Simulation summary

Calculations on hexagonal molybdenum monophosphide (#187) (10 GPa) with r2SCAN+rVV10 yield a density of states within about 0.2 eV of the Fermi level of 0.338 states/eV per atom and a mean Fermi velocity of 6.908 10⁵ m/s.